DFT results

[DFT-PBEsol] monoclinic Al2C3 (C2/m) (remark: doubtful: it relaxed to a cell whose proportions differ from the given one's by over 8%): volume per atom = 9.2 Å³/atom
[DFT (LDA)] hexagonal In2O3 (P63/mmc), at 6 GPa: frequency of the lowest Γ-point optical mode (negative values denote imaginary frequencies) = 62.27 cm^-1